First-principles data

Sn2Ba3O7 in I4/mmm by HSE06 hybrid DFT => theoretical minimum direct band gap 3.87 eV, theoretical band-gap energy (incl. SOC) 3.54 eV